| Crystal | Space group | System | Functional | Average Be–As bond length (4 bonds of the defect Be, 64-site supercell, single k-point) [angstrom] |
|---|---|---|---|---|
| zinc-blende AlAs | F-43m | Be on Al's site, charge -1, Td symmetry | RPBE at r²SCAN's lattice | 2.291 |